First-principles data

With DFT-r2SCAN, we obtain for Ag₂Cu₃Al₂ (C2/m) a formation energy of -0.10 eV atom⁻¹.
With DFT (LDA), we obtain for Ni₃Au₂Bi (P-6m2) (remark: doubtful: it includes the strain energy of another functional's geometry) a formation energy of 0.11 eV atom⁻¹.
Calculations on HgNi (Pm-3m) with PET-OMat-S (machine-learned potential) yield a formation energy of 0.23 eV atom⁻¹.
Calculations on RhPdZn₂ (P4/mmm) with DFT-r2SCAN yield a formation energy of -0.56 eV atom⁻¹.
With DFT-PBEsol, we obtain for ScNb2Mg (P4/mmm) a formation energy of 0.22 eV atom⁻¹.
Calculations on NaGaSi (P4/nmm) with PET-OMAD-S (machine-learned potential) yield a formation energy of -0.04 eV atom⁻¹.
Calculations on Ti₅MoAl₂C₄ (P3m1) with DFT-PBEsol yield a formation energy of -0.78 eV atom⁻¹.
Calculations on ZrNb₂C (Cmmm) with vdW-DF-cx (remark: doubtful: it includes the strain energy of another functional's geometry) yield a formation energy of -0.43 eV atom⁻¹.
Calculations on Na₂SiSeO₆ (R3) with SevenNet-0 (machine-learned potential) yield a formation energy of -1.66 eV atom⁻¹.
Calculations on W₂HfSi₂C₅ (P3m1) with PET-MAD-S 1.6 (machine-learned potential) yield a formation energy of 0.17 eV atom⁻¹.
With DFT-PBEsol, we obtain for CaAl₂B₂O₇ (R32) a formation energy of -2.87 eV atom⁻¹.
Calculations on Ta₆TiVCo₄ (Amm2) with DFT-PBEsol yield a formation energy of -0.23 eV atom⁻¹.
Calculations on La₂PdZnO₆ (R-3) with MACE-MPA-0+D3(BJ) (machine-learned potential) yield a formation energy of -2.38 eV atom⁻¹.
Calculations on ordered Si₀.₅Ge₀.₅ (I2₁2₁2₁) with PET-OMAD-S (machine-learned potential) yield a formation energy of 0.01 eV atom⁻¹.
With r2SCAN+SOC, we obtain for TaGe (Cmcm) (remark: doubtful: it includes the strain energy of another functional's geometry) a formation energy of -0.04 eV atom⁻¹.
With WC, we obtain for SrSnSSe (Pmm2) a formation energy of -1.43 eV atom⁻¹.
With PET-OMat-S (machine-learned potential), we obtain for Ca3Cd2Sb4 (C2/m) a formation energy of -0.65 eV atom⁻¹.
Calculations on Na₂TeBr₃Cl₃ (Cm) with MACE-MPA-0 (machine-learned potential) yield a formation energy of -1.15 eV atom⁻¹.
With DFT-PBEsol, we obtain for LaCuSe2 (C2/m) a formation energy of -1.27 eV atom⁻¹.
With r2SCAN+D3(BJ), we obtain for Ti₂NbSe₆ (R-3) a formation energy of -1.18 eV atom⁻¹.
With SCAN, we obtain for ZrNi2P2 (I4/mmm) (remark: doubtful: it includes the strain energy of another functional's geometry) a formation energy of -0.90 eV atom⁻¹.
With DFT-r2SCAN, we obtain for Al₄InP₃Se₃ (Pmm2) a formation energy of -0.79 eV atom⁻¹.
Calculations on K2Li2TeSe (Pmc21) with optPBE-vdW yield a formation energy of -1.18 eV atom⁻¹.
Calculations on GaAl6N3P4 (R3m) with DFT-HSE06 (remark: doubtful: it includes the strain energy of another functional's geometry) yield a formation energy of -0.59 eV atom⁻¹.